First-principles data

* a-SiO2 (4.1 Si-CH3/nm²), Cl atom (bonded to Ta; Cl-Ta 2.25 Å) of intact adsorbed TaCl5, θ = 0.69 nm⁻²: r2SCAN ΔSCF on r2SCAN+rVV10 geometries (remark: its lab check passed, but had no case like this; one small patch, and a learned potential made the glass) Cl 2p3/2 core-electron binding energy (CEBE) from the adsorbate-free substrate's vacuum level on a scale anchored to one measured line 204.89 eV